Task: estimate the rev-vdW-DF2 result for the reaction SiH₂CH₃* → SiHCH₃* + H* on Ru/Si-terminated CsCl-type RuSi(110) (remark: not checked against measurements).
Answer: reaction energy (each species adsorbed separately) 0.23 eV

Task: estimate the r²SCAN-D4//ωB97X-D3(BJ) result for the product complex of the gas-phase reaction Ru(C2H5)Cp(CO)2 + Si(O)(OSiH3)3 → Ru(C2H4)Cp(CO)2 + Si(OH)(OSiH3)3 (doublet; second reactant: a molecular model of a non-bridging oxygen, which is an Si-O radical; surface modeled: silica) (remark: not checked against measurements).
Answer: enthalpy at 298 K relative to the separated reactants -159.1 kJ/mol